{"formula": "Ag₉Zn₂Al", "sg": "P4/mmm, No. 123", "case": "neutral V(Ag) (site 1 of 4), simulation box of 24 atoms", "xc": "r²SCAN", "average outward movement of the atoms coordinating the defect site [Å]": -0.046, "greatest distance moved by any host atom [Å]": 0.074}